Simulation summary

formula & space group & system & method & remark & result \\
\hline
β-Si3N4(0001) with 6.0 Si-H and 6.0 NH per nm² & - & O atom (bonded to Si of the surface; accepting an H bond from N) of reacted O3 (split into OH (with H from the slab, on Si), O (on Si) and O (on N)), coverage 0.67 × 10¹⁴ cm⁻² & r2SCAN ΔSCF on r2SCAN+rVV10 geometries & not checked against measurements; other products may be lower & initial-state part of the O 1s shift (relative to O bonded to 2 O in gaseous O3) -9.90 eV \\
the reaction MoOI2* → MoI2* + O* on Mo/Si-terminated tetragonal MoSi2(110) & - & - & optB88-vdW//rev-vdW-DF2 & the same calculation in rev-vdW-DF2 missed its lab check & activation energy from the adsorbed reactant 1.05 eV \\
tetragonal (P42/nmc) ZrO2 with Ge on 3.12% of the cation sites and Sn on 3.12% of the cation sites & - & stress-free, one quasi-random Zr30GeSnO64 cell & PBEsol & not checked against measurements & short lattice constant of the pseudocubic cell 5.066 Å; intermediate edge length of the pseudocubic cell 5.068 Å; longest pseudocubic lattice parameter 5.184 Å \\
Ir & Fm$\bar{3}$m, #225 & substitutional antimony atom & PBEsol on r2SCAN geometries & not checked against measurements & dissolution energy of Sb, referenced to bulk Sb 1.14 eV \\
Se vacancy–Cl complex near the amorphous HfO$_2$/monolayer WSe$_2$ interface & - & 1.6 Å from interface 1 in monolayer WSe$_2$ & HSE06+D3(BJ) & one site in one model; its depth differs with its charge & net spin magnetic moment in charge state -3 0.00 μB; d(Cl–Hf), shortest bond of the Cl atom, q = -3 2.372 Å; IAO-based partial atomic charge on Cl at total charge -3 -0.40 e \\
cubic In$_2$O$_3$ (space group Ia-3) in which Nb replaces 1.56% of the In atoms (4.8×10²⁰ cm⁻³) & - & uncharged dopants in a regular array, each next to 6 oxygen atoms, r2SCAN lattice as before doping, point symmetry 2 at the dopant, SOC ignored & LAK on r2SCAN geometries & not checked against measurements; the Fermi level is uncertain & Fermi level position with respect to the conduction band edge (E$_F$ − E$_c$) 1.144 eV \\
transition state for the gas-phase silylation reaction SiH$_2$I$_2$ + SiHCl$_3$ → SiHI$_2$SiCl$_3$ + H$_2$ & - & on the singlet surface & ωB97X-D3(BJ) & - & imaginary frequency ν‡ (absolute value) 1221 cm-1; Si–H distance for the extra bond between the two reactants 1.62 Å; Mayer bond order of the extra silicon–hydrogen bond connecting the two reactant fragments 0.34; net charge of the first reactant fragment from Hirshfeld population analysis 0.09 e \\
Zr(C$_2$H$_5$)Br$_3$* → Zr(C$_2$H$_4$)Br$_3$* + H* over the clean Al-terminated D023-ZrAl$_3$(110) surface & - & - & optB88-vdW//rev-vdW-DF2 & this method puts whole depositions too far uphill & Δ$_r$E for separately adsorbed species -0.05 eV \\
reaction Hf(HCl)Cp(NH)Cl2* → HfCp(NH)Cl2* + HCl* on Hf/N-terminated HfN(100) & - & - & harmonic transition-state theory on optB88-vdW//rev-vdW-DF2 & the same calculation in rev-vdW-DF2 missed its lab check on barriers; an adsorbate's ring lies on the surface, and has nearly left its metal; the barrier may be far too high, as the path may not begin at the reactant's lowest pose; only an estimate, as no saddle converged; a reactant or product has no intact minimum & log10(k$_f$/s⁻¹) at 200 °C 6.7; log10(k$_f$/s⁻¹) at 300 °C 7.7; log10(k$_f$/s⁻¹) at 400 °C 8.4 \\
hydroxylated α-cristobalite SiO$_2$(101) (single silanols, 4.9 OH/nm²) & - & band of the antisymmetric Si-Cl stretch of Cl bonded to Si (2 modes per cell) at the reacting site after the step O-SiMe3* + SiCl4 → O-SiCl3* + SiMe3Cl (earlier: SiMe3(NMe2) binds at O-H and loses NMe2 as HNMe2), simulation cell of 1.6 nm² & PBEsol & not checked against measurements; the product may have lower forms; rough, from few k-points & infrared intensity per cell, sum of the two in-plane polarizations 390 km/mol \\
CH3N(CH3)CH2CH2NCH2 adsorbed on Co/Si-terminated CoSi2(110) & - & - & r2SCAN+rVV10//rev-vdW-DF2 & the same calculation in rev-vdW-DF2 missed its lab check on binding energies & harmonic Gibbs free energy of adsorption at 10 Pa and 200 °C -1.33 eV; harmonic Gibbs free energy of adsorption at 10 Pa and 300 °C -1.00 eV; harmonic Gibbs free energy of adsorption at 10 Pa and 400 °C -0.67 eV \\
monoclinic Ga$_2$O$_3$ & - & pair made of a magnesium-on-gallium substitution and an aluminum-on-gallium substitution, charge 0, spin 1/2, on the Ga site with 6 O at a mean 2.00 Å and the Ga site with 6 O at a mean 2.00 Å, about C1 symmetry, nucleus: Ga with 4 O at 1.81 to 1.93 Å, 1.93 Å from the atom with the most spin & HSE06 & - & e²qQ/h for ⁶⁹Ga 35.2 MHz; electric field gradient asymmetry parameter 0.30; net spin within the atom's Voronoi cell -0.006 electrons; PAW-sphere s spin population of the atom -0.004 electrons; p-orbital spin population in the atom's PAW sphere -0.009 electrons; d-orbital spin population in the atom's PAW sphere 0.005 electrons \\
a single Fe adatom on Nb(110) & - & - & RPBE & the same calculation in r2SCAN+rVV10 missed its lab check on metal adatoms; functionals disagree on its spin & E$_b$ of the adatom relative to the free atom (negative = bound) -3.506 eV \\
hydroxylated (001) face of anatase-phase TiO$_2$ bearing 4.7 terminal OH groups per square nanometer & - & surface O atom (bonded to H and 2 Ti; 1.4 Å below the adsorbate-free surface's top heavy atom) beside intact adsorbed Hf(NMe2)4, coverage 0.78 × 10¹⁴ cm⁻² & r2SCAN on r2SCAN+rVV10 geometries & the real surface's full reconstruction is left out; at best metastable, as a reacted form is lower & Bader charge on O in the ground state -1.26 e; Q$_{Bader}$ of O (final state, incl. core-hole charge) -0.87 e \\
monoclinic HfO$_2$ & - & technetium-on-hafnium substitution, charge -1, spin 1, about C1 symmetry, nucleus: Tc with 6 O at 2.00 to 2.23 Å, part of the defect and with the most spin & r2SCAN on HSE06 geometries & transition-metal guests' couplings missed their lab check; the orbital term is left out, and may be large & ⁹⁹Tc Fermi contact coupling -358 MHz; technetium-99 anisotropic hyperfine coupling b (A∥ = a + 2b) 69.9 MHz \\
amorphous Ga-Zn mixed oxide with a molar Ga-to-Zn ratio of 5:1 & - & Ga atom (bonded to 4 O at 1.80 to 1.87 Å), sample 6, generated by quenching, no defect introduced & LAK on r2SCAN geometries & such values missed their lab check; a learned potential made the glass & gallium-71 quadrupolar coupling C_Q -15.7 MHz \\